- (111)-oriented TiN with O on every N site of the next growth layer and H attached to one of every three such O atoms, surface Ti atom (bonded to 2 O and 3 N, and to O of the adsorbate; 1.2 Å below the adsorbate-free surface's top heavy atom; one of 2 alike) beside reacted O3 (split into O (on Ti) and O2 (on Ti)), 1.08 nm⁻² coverage: RPBE ΔSCF on r2SCAN+rVV10 geometries (remark: its lab check passed, but had no case like this; an idealized termination; its calibration, in a metal, may not carry over; other products may be lower) binding energy E_b of the titanium 2p3/2 level with respect to the Fermi energy after calibration to one experimental line 455.07 eV